r2SCAN+rVV10 with HSE06 band edges predicts that Mn on Sn's site in Cu2CdSnTeSe3 in Cm (in the growth that favours it most) (remark: further charges may be stable) has a formation energy at the VBM for charge state 0 of 1.03 eV.
r2SCAN+rVV10 predicts that orthorhombic NpAuRbS₃ in Cmcm, #63 has a main component V_zz of the EFG tensor at Au of -17.9 ×10²¹ V/m² and an EFG asymmetry (Au) of 0.19.
r2SCAN with HSE06 band edges predicts that Ti_Nb in corundum-type Nb₂Mg₄O₉ (at the defect's most favorable μ limit) has a defect formation energy at mid-gap of 0.51 eV.
HSE06 with a spin-orbit shift predicts that a bilayer with Mo₀.₅W₀.₅Te₂ on top of BiTeI (remark: unreliable, as it has next to no gap) has a calculated band gap of BiTeI of 0.974 eV and a calculated band gap of Mo₀.₅W₀.₅Te₂ of 1.286 eV.
revTPSS gives hexagonal Na₃Sb a cell parameter a of 5.363 Å and a unit-cell edge length c of 9.536 Å. As measured, Na3Sb (P63/mmc) has a = 5.36, c = 9.5 Å (α, hexagonal).
r²SCAN predicts that amorphous Fe₃₉Co₃₄B₂₇ alloy (remark: a learned potential made the glass; the density missed its lab check) has an E-modulus of 172.986 GPa.
HSE06 + spin-orbit coupling predicts that trigonal GaInAg₂O₄ in P3̄m1, #164 has an a-axis Seebeck coefficient α_a (undoped, T = 900 K) of -462 μV K⁻¹ and an undoped c-axis Seebeck coefficient at 900 K of -771 μV K⁻¹.
r2SCAN + spin-orbit coupling predicts that MnIrZn2 in I4/mmm has a magneto-crystalline anisotropy energy density K_MCA of 2.62 MJ/m³, an E_MAE of 0.90 meV per magnetic atom, an anisotropy field of 7.3 T, a magnetic hardness parameter κ of 2.02 and an upper bound on (BH)_max of 161 kJ/m³.
r2SCAN with HSE06 band edges predicts that Fe_Mo in triclinic Mo₂Ag₂O₇ in P1̄, #2 (2i site at (0.33, 0.32, 0.75)) has a charge-state transition level (-1/-2) under the CBM of 0.91 eV and a charge-state transition level (-2/-3) under the CBM of 0.54 eV.
r²SCAN predicts that the 193Ir Mössbauer spectrum of Sc2RhIrAl4 in Amm2 has a quadrupole splitting ΔE_Q of Ir of -1.56 mm/s, a main component V_zz of the EFG tensor at Ir of -10.1 ×10²¹ V/m² and an EFG asymmetry (Ir) of 0.04.
GW (G0W0 from r2SCAN) gives La2MgGeO6 in R-3 a calculated minimum vertical gap between the valence and conduction bands of 6.71 eV, a calculated E_g (with SOC) of 6.58 eV and a calculated lowest direct energy gap with spin–orbit effects of 6.69 eV.
r²SCAN gives hexagonal Zn₃Co₂Ti₃ in P6̄2m, #189 a mean spins by Hirshfeld partitioning (Co) of 0.69 μB.
r2SCAN + spin-orbit coupling predicts that orthorhombic Co₂Fe in Cmcm, #63 has a local orbital moment on Fe for spin quantisation along the c axis of 0.054 μB and an orbital magnetic moment of iron with spins along the a axis of 0.054 μB.
r2SCAN with HSE06 band edges predicts that W_Nb in scheelite NbLuO₄ (at the defect's most favorable μ limit) (remark: further charges may be stable) has a defect formation energy at mid-gap of -0.84 eV.
r2SCAN + spin-orbit coupling predicts that monoclinic Sn₂BaO₃ in C2/c, #15 has an intrinsic electrical conductivity divided by the relaxation time at 600 K of 2.6e-05 ×10¹⁸ per Ω m s.
r2SCAN+rVV10 gives trigonal Au₆TlRb₃Se₅ in P31m, #157 a main component V_zz of the EFG tensor at Au of -46.4 ×10²¹ V/m², an EFG asymmetry (Au) of 0.14, an absolute value of eQV_zz/h at the gold nucleus of 614 MHz and a highest NQR transition frequency for Au of 308 MHz.